Simulation summary

formula; theory; remark; result
pseudomorphic Ru/Ir(100); rev-vdW-DF2; the same calculation in r2SCAN+rVV10 missed its lab check on wetting; "energy per atom to add monolayer 1 from the unstrained bulk metal (negative if it wets) 0.19 eV; energy per atom to add monolayer 2 from the unstrained bulk metal 0.02 eV; energy per atom to add monolayer 3 from the unstrained bulk metal 0.14 eV; change in surface energy from the first monolayer, against the bulk metal 0.40 J/m²; binding energy per atom of the first monolayer against free atoms (positive if bound) 6.97 eV; energy per atom to bury the first monolayer under the substrate's top layer -0.33 eV"
pseudomorphic Ru/Co(0001); RPBE; the same calculation in r2SCAN+rVV10 missed its lab check on wetting; "energy per atom to add monolayer 1 from the unstrained bulk metal (negative if it wets) 0.57 eV; energy per atom to add monolayer 2 from the unstrained bulk metal 0.48 eV; energy per atom to add monolayer 3 from the unstrained bulk metal 0.51 eV; change in surface energy from the first monolayer, against the bulk metal 1.68 J/m²; binding energy per atom of the first monolayer against free atoms (positive if bound) 5.40 eV; energy per atom to bury the first monolayer under the substrate's top layer 0.09 eV"
pseudomorphic V/Al(100); rev-vdW-DF2; the same calculation in r2SCAN+rVV10 missed its lab check on wetting; "energy per atom to add monolayer 1 from the unstrained bulk metal (negative if it wets) 1.01 eV; change in surface energy from the first monolayer, against the bulk metal 1.97 J/m²; energy per atom to bury the first monolayer under the substrate's top layer -1.11 eV"
pseudomorphic W/Pt(111); rev-vdW-DF2; the same calculation in r2SCAN+rVV10 missed its lab check on wetting; "energy per atom to add monolayer 1 from the unstrained bulk metal (negative if it wets) 0.41 eV; energy per atom to add monolayer 2 from the unstrained bulk metal 0.27 eV; energy per atom to add monolayer 3 from the unstrained bulk metal 0.36 eV; change in surface energy from the first monolayer, against the bulk metal 0.97 J/m²; binding energy per atom of the first monolayer against free atoms (positive if bound) 8.32 eV; energy per atom to bury the first monolayer under the substrate's top layer -1.12 eV"
pseudomorphic W/Zn(0001); r2SCAN+rVV10; this method missed its lab check on wetting; "energy per atom to add monolayer 1 from the unstrained bulk metal (negative if it wets) 1.87 eV; energy per atom to add monolayer 2 from the unstrained bulk metal 0.81 eV; energy per atom to add monolayer 3 from the unstrained bulk metal 0.87 eV; change in surface energy from the first monolayer, against the bulk metal 5.14 J/m²; binding energy per atom of the first monolayer against free atoms (positive if bound) 6.48 eV; energy per atom to bury the first monolayer under the substrate's top layer -0.55 eV"
pseudomorphic Nb on Ir(100); RPBE; the same calculation in r2SCAN+rVV10 missed its lab check on wetting; "energy per atom to add monolayer 1 from the unstrained bulk metal (negative if it wets) -0.45 eV; energy per atom to add monolayer 2 from the unstrained bulk metal -0.12 eV; energy per atom to add monolayer 3 from the unstrained bulk metal 0.19 eV; change in surface energy from the first monolayer, against the bulk metal -0.96 J/m²; binding energy per atom of the first monolayer against free atoms (positive if bound) 6.84 eV; energy per atom to bury the first monolayer under the substrate's top layer -0.82 eV"
pseudomorphic Al/Rh(111); PBEsol; the same calculation in r2SCAN+rVV10 missed its lab check on wetting; "energy per atom to add monolayer 1 from the unstrained bulk metal (negative if it wets) -1.02 eV; energy per atom to add monolayer 2 from the unstrained bulk metal -0.13 eV; energy per atom to add monolayer 3 from the unstrained bulk metal 0.14 eV; change in surface energy from the first monolayer, against the bulk metal -2.65 J/m²; binding energy per atom of the first monolayer against free atoms (positive if bound) 4.83 eV; energy per atom to bury the first monolayer under the substrate's top layer -0.67 eV"
pseudomorphic Ru/Pd(111); r2SCAN+rVV10; "this method missed its lab check on wetting; the slab's magnetism may be an artefact"; "energy per atom to add monolayer 1 from the unstrained bulk metal (negative if it wets) 0.95 eV; change in surface energy from the first monolayer, against the bulk metal 2.31 J/m²; binding energy per atom of the first monolayer against free atoms (positive if bound) 5.72 eV; energy per atom to bury the first monolayer under the substrate's top layer -0.52 eV"
pseudomorphic Ag on clean Ta-terminated θ-TaN(0001); rev-vdW-DF2; the same calculation in r2SCAN+rVV10 missed its lab check on wetting; "energy per atom to add monolayer 1 from the unstrained bulk metal (negative if it wets) -0.57 eV; energy per atom to add monolayer 2 from the unstrained bulk metal -0.16 eV; energy per atom to add monolayer 3 from the unstrained bulk metal -0.02 eV; change in surface energy from the first monolayer, against the bulk metal -1.23 J/m²; binding energy per atom of the first monolayer against free atoms (positive if bound) 3.34 eV"
pseudomorphic Pt/Zn(0001); PBEsol; the same calculation in r2SCAN+rVV10 missed its lab check on wetting; "energy per atom to add monolayer 1 from the unstrained bulk metal (negative if it wets) 0.04 eV; energy per atom to add monolayer 2 from the unstrained bulk metal 0.31 eV; energy per atom to add monolayer 3 from the unstrained bulk metal 0.19 eV; change in surface energy from the first monolayer, against the bulk metal 0.10 J/m²; energy per atom to bury the first monolayer under the substrate's top layer -0.38 eV"
pseudomorphic Mo on single-layer WS2; rev-vdW-DF2; the same calculation in r2SCAN+rVV10 missed its lab check on wetting; "energy per atom to add monolayer 1 from the unstrained bulk metal (negative if it wets) 2.76 eV; energy per atom to add monolayer 2 from the unstrained bulk metal -0.27 eV; energy per atom to add monolayer 3 from the unstrained bulk metal 0.77 eV; change in surface energy from the first monolayer, against the bulk metal 5.07 J/m²; binding energy per atom of the first monolayer against free atoms (positive if bound) 4.00 eV"
pseudomorphic Ta on W(110); r2SCAN+rVV10; this method missed its lab check on wetting; "energy per atom to add monolayer 1 from the unstrained bulk metal (negative if it wets) -0.50 eV; energy per atom to add monolayer 2 from the unstrained bulk metal -0.04 eV; energy per atom to add monolayer 3 from the unstrained bulk metal 0.09 eV; change in surface energy from the first monolayer, against the bulk metal -1.14 J/m²; binding energy per atom of the first monolayer against free atoms (positive if bound) 8.81 eV; energy per atom to bury the first monolayer under the substrate's top layer 0.23 eV"
pseudomorphic V/Ni(100); r2SCAN+rVV10; this method missed its lab check on wetting; "energy per atom to add monolayer 1 from the unstrained bulk metal (negative if it wets) 0.11 eV; energy per atom to add monolayer 2 from the unstrained bulk metal -0.22 eV; change in surface energy from the first monolayer, against the bulk metal 0.30 J/m²; binding energy per atom of the first monolayer against free atoms (positive if bound) 4.80 eV"
pseudomorphic Pt on bare TiC(100); r2SCAN+rVV10; this method missed its lab check on wetting; "energy per atom to add monolayer 1 from the unstrained bulk metal (negative if it wets) 0.38 eV; energy per atom to add monolayer 2 from the unstrained bulk metal 0.05 eV; energy per atom to add monolayer 3 from the unstrained bulk metal 0.18 eV; change in surface energy from the first monolayer, against the bulk metal 0.66 J/m²; binding energy per atom of the first monolayer against free atoms (positive if bound) 5.73 eV"
pseudomorphic Ru/Rh(100); RPBE; the same calculation in r2SCAN+rVV10 missed its lab check on wetting; "energy per atom to add monolayer 1 from the unstrained bulk metal (negative if it wets) 0.47 eV; energy per atom to add monolayer 2 from the unstrained bulk metal -0.03 eV; energy per atom to add monolayer 3 from the unstrained bulk metal 0.16 eV; change in surface energy from the first monolayer, against the bulk metal 1.02 J/m²; binding energy per atom of the first monolayer against free atoms (positive if bound) 5.50 eV; energy per atom to bury the first monolayer under the substrate's top layer -0.51 eV"
pseudomorphic W/V(100); RPBE; "the same calculation in r2SCAN+rVV10 missed its lab check on wetting; the slab's magnetism may be an artefact"; "energy per atom to add monolayer 1 from the unstrained bulk metal (negative if it wets) 0.65 eV; energy per atom to add monolayer 2 from the unstrained bulk metal 0.26 eV; energy per atom to add monolayer 3 from the unstrained bulk metal 0.23 eV; change in surface energy from the first monolayer, against the bulk metal 1.14 J/m²; binding energy per atom of the first monolayer against free atoms (positive if bound) 7.01 eV; energy per atom to bury the first monolayer under the substrate's top layer -0.53 eV"
pseudomorphic Pt on single-layer WS2; PBEsol; the same calculation in r2SCAN+rVV10 missed its lab check on wetting; "energy per atom to add monolayer 1 from the unstrained bulk metal (negative if it wets) 2.03 eV; energy per atom to add monolayer 2 from the unstrained bulk metal 0.30 eV; energy per atom to add monolayer 3 from the unstrained bulk metal 0.21 eV; change in surface energy from the first monolayer, against the bulk metal 3.79 J/m²"
pseudomorphic W/Mg(0001); r2SCAN+rVV10; this method missed its lab check on wetting; "energy per atom to add monolayer 1 from the unstrained bulk metal (negative if it wets) 3.34 eV; energy per atom to add monolayer 2 from the unstrained bulk metal -0.50 eV; energy per atom to add monolayer 3 from the unstrained bulk metal 1.24 eV; change in surface energy from the first monolayer, against the bulk metal 6.13 J/m²; binding energy per atom of the first monolayer against free atoms (positive if bound) 5.01 eV; energy per atom to bury the first monolayer under the substrate's top layer -1.19 eV"
pseudomorphic Nb film on the bare Ti-terminated TiN(111) surface; PBEsol; "the same calculation in r2SCAN+rVV10 missed its lab check on wetting; the slab's magnetism may be an artefact"; "energy per atom to add monolayer 1 from the unstrained bulk metal (negative if it wets) 0.24 eV; energy per atom to add monolayer 2 from the unstrained bulk metal 0.02 eV; energy per atom to add monolayer 3 from the unstrained bulk metal 0.09 eV; change in surface energy from the first monolayer, against the bulk metal 0.50 J/m²"
pseudomorphic Co on bare WC(0001), ending in W; rev-vdW-DF2; the same calculation in r2SCAN+rVV10 missed its lab check on wetting; "energy per atom to add monolayer 1 from the unstrained bulk metal (negative if it wets) 0.02 eV; energy per atom to add monolayer 2 from the unstrained bulk metal 0.44 eV; energy per atom to add monolayer 3 from the unstrained bulk metal 0.43 eV; change in surface energy from the first monolayer, against the bulk metal 0.05 J/m²; binding energy per atom of the first monolayer against free atoms (positive if bound) 5.15 eV"
pseudomorphic Rh/W(110); RPBE; the same calculation in r2SCAN+rVV10 missed its lab check on wetting; "energy per atom to add monolayer 1 from the unstrained bulk metal (negative if it wets) -0.86 eV; energy per atom to add monolayer 2 from the unstrained bulk metal 0.47 eV; energy per atom to add monolayer 3 from the unstrained bulk metal 0.18 eV; change in surface energy from the first monolayer, against the bulk metal -1.91 J/m²; binding energy per atom of the first monolayer against free atoms (positive if bound) 5.85 eV; energy per atom to bury the first monolayer under the substrate's top layer 0.97 eV"
pseudomorphic Zn/Ag(100); r2SCAN+rVV10; this method missed its lab check on wetting; "energy per atom to add monolayer 1 from the unstrained bulk metal (negative if it wets) 0.04 eV; energy per atom to add monolayer 2 from the unstrained bulk metal -0.04 eV; energy per atom to add monolayer 3 from the unstrained bulk metal 0.05 eV; change in surface energy from the first monolayer, against the bulk metal 0.09 J/m²; binding energy per atom of the first monolayer against free atoms (positive if bound) 1.64 eV; energy per atom to bury the first monolayer under the substrate's top layer -0.15 eV"
pseudomorphic Nb/Pt(110); r2SCAN+rVV10; "this method missed its lab check on wetting; the program warned about an electronic state; the slab's magnetism may be an artefact"; "energy per atom to add monolayer 1 from the unstrained bulk metal (negative if it wets) -1.10 eV; energy per atom to add monolayer 2 from the unstrained bulk metal 0.34 eV; energy per atom to add monolayer 3 from the unstrained bulk metal 0.08 eV; change in surface energy from the first monolayer, against the bulk metal -1.62 J/m²; binding energy per atom of the first monolayer against free atoms (positive if bound) 7.86 eV; energy per atom to bury the first monolayer under the substrate's top layer -1.04 eV"
pseudomorphic Os on Al(110); RPBE; "the same calculation in r2SCAN+rVV10 missed its lab check on wetting; the first layer mixes with or tears the substrate; includes a change of the substrate itself"; "energy per atom to add monolayer 1 from the unstrained bulk metal (negative if it wets) -0.23 eV; change in surface energy from the first monolayer, against the bulk metal -0.31 J/m²; binding energy per atom of the first monolayer against free atoms (positive if bound) 7.82 eV"
pseudomorphic Ru on monolayer h-BN; PBEsol; the same calculation in r2SCAN+rVV10 missed its lab check on wetting; "energy per atom to add monolayer 1 from the unstrained bulk metal (negative if it wets) 2.45 eV; energy per atom to add monolayer 2 from the unstrained bulk metal 0.03 eV; energy per atom to add monolayer 3 from the unstrained bulk metal 0.22 eV; change in surface energy from the first monolayer, against the bulk metal 7.24 J/m²; binding energy per atom of the first monolayer against free atoms (positive if bound) 5.31 eV"
pseudomorphic Re on Pt(100); PBEsol; the same calculation in r2SCAN+rVV10 missed its lab check on wetting; "energy per atom to add monolayer 1 from the unstrained bulk metal (negative if it wets) 0.92 eV; energy per atom to add monolayer 2 from the unstrained bulk metal -0.25 eV; energy per atom to add monolayer 3 from the unstrained bulk metal 0.02 eV; change in surface energy from the first monolayer, against the bulk metal 1.93 J/m²; binding energy per atom of the first monolayer against free atoms (positive if bound) 7.86 eV; energy per atom to bury the first monolayer under the substrate's top layer -1.56 eV"
pseudomorphic Co/Pt(110); rev-vdW-DF2; the same calculation in r2SCAN+rVV10 missed its lab check on wetting; "energy per atom to add monolayer 1 from the unstrained bulk metal (negative if it wets) -0.04 eV; change in surface energy from the first monolayer, against the bulk metal -0.06 J/m²; binding energy per atom of the first monolayer against free atoms (positive if bound) 5.21 eV; energy per atom to bury the first monolayer under the substrate's top layer 0.08 eV"
pseudomorphic Rh/Re(0001); rev-vdW-DF2; the same calculation in r2SCAN+rVV10 missed its lab check on wetting; "energy per atom to add monolayer 1 from the unstrained bulk metal (negative if it wets) -0.61 eV; energy per atom to add monolayer 2 from the unstrained bulk metal 0.25 eV; energy per atom to add monolayer 3 from the unstrained bulk metal -0.02 eV; change in surface energy from the first monolayer, against the bulk metal -1.47 J/m²; binding energy per atom of the first monolayer against free atoms (positive if bound) 6.72 eV; energy per atom to bury the first monolayer under the substrate's top layer 0.57 eV"
pseudomorphic Zn/Au(111); RPBE; the same calculation in r2SCAN+rVV10 missed its lab check on wetting; "energy per atom to add monolayer 1 from the unstrained bulk metal (negative if it wets) -0.05 eV; energy per atom to add monolayer 2 from the unstrained bulk metal -0.03 eV; energy per atom to add monolayer 3 from the unstrained bulk metal -0.02 eV; change in surface energy from the first monolayer, against the bulk metal -0.11 J/m²; binding energy per atom of the first monolayer against free atoms (positive if bound) 0.79 eV; energy per atom to bury the first monolayer under the substrate's top layer -0.31 eV"
pseudomorphic Co/Ag(100); rev-vdW-DF2; the same calculation in r2SCAN+rVV10 missed its lab check on wetting; "energy per atom to add monolayer 1 from the unstrained bulk metal (negative if it wets) 1.65 eV; energy per atom to add monolayer 2 from the unstrained bulk metal -0.32 eV; energy per atom to add monolayer 3 from the unstrained bulk metal 0.29 eV; change in surface energy from the first monolayer, against the bulk metal 3.13 J/m²; binding energy per atom of the first monolayer against free atoms (positive if bound) 3.52 eV; energy per atom to bury the first monolayer under the substrate's top layer -0.56 eV"
pseudomorphic Fe/Pd(111); PBEsol; the same calculation in r2SCAN+rVV10 missed its lab check on wetting; "energy per atom to add monolayer 1 from the unstrained bulk metal (negative if it wets) 0.44 eV; change in surface energy from the first monolayer, against the bulk metal 1.08 J/m²; binding energy per atom of the first monolayer against free atoms (positive if bound) 5.22 eV; energy per atom to bury the first monolayer under the substrate's top layer -0.74 eV"
pseudomorphic V on Pd(110); PBEsol; the same calculation in r2SCAN+rVV10 missed its lab check on wetting; "energy per atom to add monolayer 1 from the unstrained bulk metal (negative if it wets) -0.09 eV; energy per atom to add monolayer 2 from the unstrained bulk metal 0.49 eV; energy per atom to add monolayer 3 from the unstrained bulk metal -0.41 eV; change in surface energy from the first monolayer, against the bulk metal -0.13 J/m²; energy per atom to bury the first monolayer under the substrate's top layer -0.69 eV"